Compound, Symmetry, System, Theory, Remark, Result
TiCuAl2, P4mm, -, OFR2, -, mean atomic volume 14.6 Å³ per atom
SrSiN2, I-42d, using the SrGeN2 cell parameters, r²SCAN, -, min. optical phonon freq. at Γ (imag. as negative) 109.8 cm^-1
strontium lithium arsenide (SrLiAs), P-6m2, -, optB88-vdW, without LO-TO splitting, highest phonon wavenumber at q = 0 (without LO–TO splitting) 406 cm^-1
IrPt2 intermetallic, P-3m1, -, r²SCAN, -, θD^el 301.5 K